Calculated properties

compound	space group	theory	ΔE$_{mix}$ vs. F$\bar{4}$3m BP and F$\bar{4}$3m BSb [meV atom⁻¹]
B4SbP3	P-43m	PET-MAD-S 1.6+D3(BJ) (machine-learned potential)	125.2